According to transition-state theory on rev-vdW-DF2//r2SCAN+rVV10, the reaction Ta(NtBu)(NMe2)3 → Ta(NtBu)(NMe2)2* + NMe2* (Ta(NtBu)(NMe2)3 = (tert-butylimido)tris(dimethylamido)tantalum) at a full inhibitor layer of butanethiol (bound by BuSH → C4H9S* + ½ H2; 6.1 per nm²) on clean Cu(111) (1.48 nm² supercell, gas pressure 10 Pa) (remark: not checked against measurements; a higher saddle may lie on the way; a surface atom is drawn up, over an unknown barrier; from a constrained structure, not a true saddle; includes a rearrangement of the surface; with estimated vibrations) has an Arrhenius activation energy E<sub>a</sub> with the adsorbed state as initial state, T = 250 °C of 2.11 eV, a log10[k(250 °C)/s⁻¹] for the adsorbed precursor state reacting of -9.9 and a base-10 logarithm of the per-site forward rate in s⁻¹ at 250 °C, assuming no reverse reaction of -21.6. According to transition-state theory on optB88-vdW//r2SCAN+rVV10, the reaction O-H* + RuCp2 → O-Ru(C5H5)* + CpH (RuCp2 = bis(cyclopentadienyl)ruthenium) on hydroxylated m-HfO<sub>2</sub>(-111) (2.3 terminal OH/nm², 2.3 bridging OH/nm²) (1.31 nm² supercell, gas pressure 10 Pa) (remark: r2SCAN+rVV10 missed its lab check on sticking probabilities; an upper limit; the reference surface relaxed to a lower form) has a log10 of net reaction events per site per second at 150 °C, disregarding competing reactions of -11.5, a log10 of net reaction events per site per second at 250 °C, disregarding competing reactions of -9.4, a log10 of net reaction events per site per second at 350 °C, disregarding competing reactions of -7.9 and a log10 of net reaction events per site per second at 450 °C, disregarding competing reactions of -6.8. At the ωB97M-V//r2SCAN+rVV10 level, the reaction O-H* + MoO2Cl2 → O-MoO2Cl* + HCl at a full inhibitor layer of octylphosphonic acid (bound by OctPO3H2 + OH* → PC8H18O3* + H2O; 4.1 per nm²), less one molecule per cell, on a-SiO<sub>2</sub> (4.1 OH/nm²) (slab cell with a surface area of 1.45 nm²) (remark: not checked against measurements; one patch of a glass that a learned potential made; the reference layer relaxed to a lower form; the slab has a lower form) shows a reaction energy from the separated reactants to the adsorbed products of -0.58 eV. At the RPBE//r2SCAN+rVV10 level, the reaction Ru(C6H6)(chd) → Ru(C6H6)* + chd (Ru(C6H6)(chd) = (benzene)(1,3-cyclohexadiene)ruthenium) on TiN(111) with a full monolayer of O at the next-layer N lattice sites and 1/3 ML H bonded to O (slab cell with a surface area of 0.93 nm²) (remark: not checked against measurements; a structure isn't fully relaxed) shows a reaction energy from the separated reactants to the adsorbed products of 2.25 eV and a desorption energy of the gaseous by-product of -0.26 eV. At the rev-vdW-DF2//r2SCAN+rVV10 level, the reaction HfCp2Me2 → C12H15Hf* + H* (by C-H scission; HfCp2Me2 = bis(cyclopentadienyl)dimethylhafnium) at a full inhibitor layer of bis(dimethylamino)dimethylsilane (bound by SiMe2(NMe2)2 → SiC6H17N2* + ½ H2; 1.9 per nm²), less one molecule per cell, on clean Ru(0001) (slab cell with a surface area of 1.57 nm²) (remark: not checked against measurements) shows a TS energy relative to separated reactants of -0.70 eV, an activation barrier relative to the adsorbed state of 0.54 eV, a shift of the transition-state energy by the inhibitor, inhibited less uninhibited surface, each at its best site of 0.34 eV and a reaction energy from the separated reactants to the adsorbed products of -1.47 eV. At the transition-state theory on optB88-vdW//r2SCAN+rVV10 level, MoCl5 adsorbed on a full inhibitor layer of phenylphosphonic acid (bound by PhPO3H2 → PC6H6O3* + ½ H2; 2.0 per nm²), less one molecule per cell, on bare W(110) (1.48 nm² cell) (remark: not checked against measurements; with estimated vibrations) shows a molecular desorption activation energy from the local Arrhenius slope at 400 °C of 5.97 eV, a log10[k<sub>des</sub>,mol (s⁻¹)] at 250 °C of -38.9, a log10[k<sub>des</sub>,mol (s⁻¹)] at 400 °C of -26.1 and a log10[k<sub>des</sub>,mol (s⁻¹)] at 550 °C of -17.9.